First-principles data

| Crystal | Symmetry | System | Functional | Remark | Formation energy [eV] |
|---|---|---|---|---|---|
| Cd6STe5 | P3m1 | neutral Cd vacancy defect (site 1 of 6), 36-atom cell, from the pure elements | LDA | doubtful: it includes the strain energy of another functional's geometry | 2.80 |
| Au5Cu | P-62m | neutral Cu vacancy, 36-atom cell, Cu-rich | PBEsol | - | 0.68 |
| Sr4MoAlO8 | Cmmm | neutral Al interstitial, 28-atom cell, from the pure elements | PBEsol | - | 2.26 |
| Ni2InSn | Pmm2 | neutral In vacancy (next to 2 In, 6 Ni and 1 Sn), 24-atom cell, from the pure elements | HSE06 | doubtful: it includes the strain energy of another functional's geometry | 1.98 |
| angelellite (Fe4As2O11) | - | neutral Fe vacancy defect (site 2 of 2), 34-atom cell, from the pure elements | r²SCAN | not the ground state | 5.80 |
| Sc2PBi | R-3m | neutral H interstitial, 28-atom cell, from the pure elements | r²SCAN | - | 0.74 |
| Ti3Te2 | I4/mmm | neutral Te vacancy defect, 45-atom cell, Ti-rich | PET-MAD-S 1.6 (machine-learned potential) | doubtful: it includes the strain energy of another functional's geometry | 0.95 |
| LaTl5S4 | P-1 | neutral Li interstitial, 30-atom cell, from the pure elements | HSE06 | doubtful: it includes the strain energy of another functional's geometry | -0.43 |